Simulation summary

| Compound | Space group | Case | Method | Remark | Result |
|---|---|---|---|---|---|
| ceria (CeO2) | - | substitutional Na impurity at the Ce site (Na_Ce), using elemental reference phases for the atomic chemical potentials | HSE | a hybrid suits this metal reservoir poorly; not checked against measurements | formation energy with Fermi level in mid gap 10.60 eV; most stable charge with Fermi level in mid gap -3 e; formation energy with Fermi level at valence band top (charge +1) 10.61 eV; formation energy with Fermi level at valence band top (charge 0) 11.30 eV; formation energy with Fermi level at valence band top (charge -3) 16.04 eV |
| freestanding (111)-oriented monoclinic HfO2 (P21/c) thin film with a thickness of 5 cation layers | - | ε_∥ = -3% (biaxial), no surface passivation | r2SCAN+rVV10 | not checked against measurements | effective coordination number in cation layer 1 (counted from the surface, mean of both faces) 5.6; effective coordination number in cation layer 2 (counted from the surface, mean of both faces) 6.6; effective coordination number in cation layer 3 (counted from the surface, mean of both faces) 6.6 |
| CuAu-type NaBi | - | at the r2SCAN equilibrium geometry | r2SCAN + SOC + Boltzmann transport with a constant mean free path | not checked against measurements; without dispersion, so weakly bound layers or chains may lie too far apart; the lattice has imaginary phonons at 295 K in one or more functionals | transverse orbital magnetoresistance Δρ/ρ (averaged over three axes, with field times mean free path at 100 T nm) 0.59 %; transverse orbital magnetoresistance Δρ/ρ (averaged over three axes, with field times mean free path at 1000 T nm) 22 %; longitudinal orbital magnetoresistance Δρ/ρ (averaged over three axes, with field times mean free path at 100 T nm) 0.16 %; longitudinal orbital magnetoresistance Δρ/ρ (averaged over three axes, with field times mean free path at 1000 T nm) 6.2 % |
| ZnInGaO4 | R3m, #160 | substitutional Sn impurity at the Zn site (Sn_Zn), orientationally averaged, ordered configuration, 1×10²⁰ cm⁻³ defects in the +2 charge state, without scattering by free carriers | PBEsol (partly with r2SCAN force constants) + T-matrix and Boltzmann transport | the same calculation in r2SCAN missed its lab check on dopants that give free carriers; the defect's scattering is probably a little low; the real, disordered material conducts heat much less well; probably a little high, from the phonon mesh | reduction of the lattice thermal conductivity at 300 K 12 %; added thermal resistivity at 300 K 6.1 m K/kW |
| amorphous Si3N4 surface with 4.3 NH2 nm⁻² and 4.3 NH nm⁻² | - | reaction AcOH → OAc* + H* (by O-H scission, opening one of the surface's Si-N bonds; AcOH = acetic acid), 1.16 nm² supercell, gas pressure 10 Pa | transition-state theory on ωB97M-V//r2SCAN+rVV10 | r2SCAN+rVV10 missed its lab check on sticking probabilities; its edge-sharing tetrahedra may be unusually reactive; one patch of a glass that a learned potential made; the product can fall back, so it assumes a further step that takes 1 s; the slab has a lower form; with estimated vibrations | log10 of the net rate per site in s⁻¹, ignoring competing reactions (150 °C) 0.6; log10 of the net rate per site in s⁻¹, ignoring competing reactions (250 °C) -2.2; log10 of the net rate per site in s⁻¹, ignoring competing reactions (350 °C) -4.0; log10 of the net rate per site in s⁻¹, ignoring competing reactions (450 °C) -5.4 |
| surface reaction Co(CH2CHCH)(CO)3_ads → Co(CO)3_ads + CH2CHCH_ads over Co(0001) | - | - | r2SCAN+rVV10//rev-vdW-DF2 | the same calculation in rev-vdW-DF2 missed its lab check; its magnetic state may differ from rev-vdW-DF2's; the saddle is mainly another motion than the bond's breaking | activation barrier from the adsorbed reactant 0.29 eV |
| the gas-phase dissociative ionization e⁻ + RuF3(NH2) → RuF2(NH2)⁺ + F + 2 e⁻ | - | - | r2SCAN-D4//ωB97X-D3(BJ) | not checked against measurements; a ground state's spin is unsure | thermochemical threshold energy at 0 K 12.53 eV |
| a-InGaZnO (In:Ga:Zn = 2:2:1) | - | O atom (bonded to 1 In and 2 Ga; 3.40 Å from the defect) at interstitial H (charge -1; as H on metal; nearest metals In at 1.9 Å, In at 2.0 Å, In at 2.8 Å, In at 3.1 Å and In at 3.4 Å) | HSE06 on r2SCAN geometries | such values missed their lab check; a learned potential made the glass; usually not the lowest form at this charge | quadrupole coupling C_Q of ¹⁷O 5.14 MHz |
| splitting of surface-bound SiCl2N(C(CH3)(NCH3))(CH3) into surface-bound SiClN(C(CH3)(NCH3))(CH3) and one chlorine adatom on the NiSi(111) face terminated by both nickel and silicon | - | - | harmonic transition-state theory on RPBE//rev-vdW-DF2 | - | log10 of the forward rate constant in s⁻¹ (200 °C) 12.7; log10 of the forward rate constant in s⁻¹ (300 °C) 13.1; log10 of the forward rate constant in s⁻¹ (400 °C) 13.1; log10 of the backward rate constant in s⁻¹ (300 °C, per site at unit coverages) 9.1 |
| dissociation of gaseous CH3CHFCH3 into CH3CHF and CH3 | - | parent molecule: 2-fluoropropane | PBE0-D3(BJ)//ωB97X-D3(BJ) | not checked against measurements | bond dissociation energy at 0 K 3.74 eV |
| dried amorphous SiO2, with strained, exposed Si and 1.4 free OH per nm² | - | C atom (bonded to 2 H and 2 C; C-C 1.53 Å; one of 2 alike) of intact adsorbed HexSH, coverage 0.69 per nm² | r2SCAN on r2SCAN+rVV10 geometries | one small patch, and a learned potential made the glass; the surface is metastable, as it has a lower form | Bader charge of C (ground state) 0.05 e; Bader charge of C (with the core hole, counting its charge) -1.05 e; adsorbate's gain of Bader electrons with the core hole (which overstates the charge transfer) 0.07; range of the initial-state C 1s shifts over the like atoms (highest less lowest) 0.51 eV |
| the reaction NH3* + Cl* → NH2* + HCl* on Mo(110) | - | - | RPBE//rev-vdW-DF2 | not checked against measurements | reaction energy (each species adsorbed separately) 1.62 eV |